* polar Pca2_1 ZrO2(001) slab between the Ti faces of two TiC(111) electrodes shorted together, 8 cation planes thick, rock-salt TiC strained to fit the film, abrupt single-domain model, polarization counted from cubic fluorite, at the interface that the polarization points away from: r2SCAN+rVV10 (remark: not checked against measurements; the film became distorted at an interface) O(film)–Ti(electrode) contacts per unit interface area 22.5 per nm², minimum distance between O in the film and Ti in the electrode 2.09 Å, average O(film)–Ti(electrode) contact distance 2.13 Å, Zr(film)–Ti(electrode) contacts per unit interface area 22.5 per nm², minimum distance between Zr in the film and Ti in the electrode 3.24 Å, average Zr(film)–Ti(electrode) contact distance 3.47 Å